First-principles data

- C diffusion along the Σ5 (210)[001] symmetric tilt grain boundary in fcc Cu: r²SCAN (remark: this method missed its lab check) E_segr vs the solute in its ground-state site in bulk Cu (<0 = bound) -0.82 eV
- Mn diffusion along the coincidence interface of Cu(111) with C-terminated 3C-SiC(-1-1-1), matched at 13:9 surface cells, rotated by 13.9°, SiC strained by -1.4% and -1.4%: PBEsol (remark: the same calculation in r2SCAN missed its lab check; an idealized interface) E_segr vs the solute in its ground-state site in bulk Cu (<0 = bound) -0.68 eV
- Ru diffusion along the coincidence interface of Cu(111) with Ru(0001), matched at 13:12 surface cells, rotated by 16.1°, Ru strained by -2.7% and -2.7%: PBEsol (remark: the same calculation in r2SCAN missed its lab check; an idealized interface) E_segr vs the solute in its ground-state site in bulk Cu (<0 = bound) -0.43 eV